DFT results

r²SCAN molecular dynamics run on Si(100)-(2×1), with one H on each dimer atom, one impact of a neutral 25 eV Kr atom, incident along the normal, aimed at a point 0.1 Å from the highest Si atom, on a line that passes 0.58 Å from H 1.4 Å above the top and 0.10 Å from Si at the top, slab at 0 K, depths below the host's highest atom, negative above it (remark: one trajectory, not a mean) finished: increase in potential energy at t = 1.3 fs = 0.00 eV, increase in potential energy at t = 9.8 fs = 0.11 eV, increase in potential energy at t = 18.5 fs = 0.83 eV, increase in potential energy at t = 26.9 fs = 1.95 eV, increase in potential energy at t = 36.6 fs = 4.98 eV, increase in potential energy at t = 46.7 fs = 8.72 eV